Computed values

crystal, system, functional, result
free pair of neutral boron and scandium atoms, "for the lowest state found, signed by the polarity of the scandium end", scalar-relativistic r²SCAN, dipole moment (1.4 Å apart) 6.58 D; dipole moment (1.5 Å apart) 6.81 D; dipole moment (1.6 Å apart) 7.09 D; dipole moment (1.8 Å apart) 2.96 D
free pair of neutral tellurium and iridium atoms, "for the lowest state found, signed by the polarity of the iridium end", scalar-relativistic r²SCAN, dipole moment (1.5 Å apart) -0.44 D; dipole moment (1.6 Å apart) -0.27 D; dipole moment (1.8 Å apart) -0.18 D; dipole moment (2 Å apart) 0.91 D; dipole moment (2.2 Å apart) 0.99 D
free pair of neutral chlorine and strontium atoms, "for the lowest state found, signed by the polarity of the strontium end", scalar-relativistic r²SCAN, dipole moment (0.2 Å apart) 0.91 D; dipole moment (0.25 Å apart) 0.38 D; dipole moment (0.3 Å apart) -0.31 D; dipole moment (0.35 Å apart) -1.16 D; dipole moment (0.4 Å apart) -1.76 D; dipole moment (0.45 Å apart) -0.20 D
free pair of neutral yttrium and barium atoms, "for the lowest state found, signed by the polarity of the barium end", scalar-relativistic r²SCAN, dipole moment (0.35 Å apart) -1.85 D; dipole moment (0.4 Å apart) -2.88 D; dipole moment (0.45 Å apart) -3.09 D; dipole moment (0.5 Å apart) -1.99 D; dipole moment (0.6 Å apart) -1.73 D; dipole moment (0.7 Å apart) -0.42 D
gaseous AlBr3(OMe2), -, PBE0-D3(BJ), dipole moment 6.21 D; HOMO energy -7.86 eV; calculated HOMO-LUMO gap 7.24 eV; zero-point energy 227.0 kJ/mol; standard entropy at 298 K 454 J/(mol K); harmonic wavenumber of the strongest infrared band 458 cm-1
an isolated pair of neutral Na and Pt atoms, "lowest electronic state found, positive if the Pt end is positive", scalar-relativistic r²SCAN, dipole moment (1.2 Å apart) -1.70 D; dipole moment (1.3 Å apart) -4.63 D; dipole moment (1.4 Å apart) -5.19 D; dipole moment (1.5 Å apart) -5.13 D; dipole moment (1.6 Å apart) -5.07 D; dipole moment (1.8 Å apart) -5.15 D
gaseous Al(SiH2F)F2, -, ωB97X-D3(BJ), dipole moment 1.57 D
free pair of neutral silicon and iodine atoms, "for the lowest state found, signed by the polarity of the iodine end", scalar-relativistic r²SCAN, dipole moment (2 Å apart) 1.64 D; dipole moment (2.2 Å apart) 0.78 D